Computed values

We ran r²SCAN on ZnAl3SnP5 (P1) and found that its volume is 21 Å³/atom. We ran r2SCAN+rVV10 on the (0001) facet of 2H-vanadium ditelluride (P63/mmc, #194) and found that its surface energy γ is 0.2 J/m². When AuHf3N2 (P63/mmc) is calculated with r²SCAN, the calculated electronic band gap is 0.0 eV. We ran r²SCAN on the (110) surface of Ru4Pt2Ga7 (I4/mmm) and found that its work function φ is 4.8 eV. We ran r2SCAN+rVV10 on Sc2O2Te (C2/c) and found that its formation energy from the elements is -3.1 eV/atom. When V2Ac2LaN6 (P4/nmm, #129) is calculated with r²SCAN, the calculated density is 8.04 g/cm3, the energy relative to competing phases is 2 meV per atom, the cohesive energy (E_coh) is 5.91 eV/atom and the D(E_F) is 0.22 per eV per atom. When Al2Pt3Ti2Ge2 (P3m1, #156) is calculated with r²SCAN, the calculated density is 9.26 g/cm3, the energy relative to competing phases is 101 meV per atom, the cohesive energy (E_coh) is 5.49 eV/atom and the D(E_F) is 0.40 per eV per atom. When Al5CoZr3 (P-3m1, #164) is calculated with r²SCAN, the volume is 17 Å³/atom.